With r2SCAN+U, we obtain for CaMn₄O₈ in C2/m, No. 12 a 46 component of the elastic stiffness tensor in Voigt notation of 3.1 GPa.
Calculations on ScZr₂Cu₄Si₄ in Immm, No. 71 with r2SCAN meta-GGA yield a g(EF) of 0.35 per eV per atom.